DFT results

hexagonal TaN (tantalum nitride) (P-62m, no. 189), one S atom captured by the Ta monovacancy, lowest-energy Ta site, S coordinated by 1 Ta and 3 N, vacancy formation energy included, S from H₂S with H₂ released, Ta referenced to the pure element / r²SCAN+rVV10 on rescaled r²SCAN geometries (remark: not checked against measurements) / E_sol (no ZPE): 5.58 eV / solution energy including r2SCAN zero-point energy: 5.49 eV
tetragonal MoSi₂ (molybdenum silicide) (I4/mmm, no. 139), K incorporated on the Si sublattice, chemical potentials bounded by the elemental phases or spontaneous vacancy formation, competing compounds not considered / DFT-r2SCAN (remark: not checked against measurements; may not be converged with the cell's size) / solution energy of K under Mo-rich conditions, relative to bulk K: 5.87 eV / solution energy of K under Si-rich conditions, relative to bulk K: 6.57 eV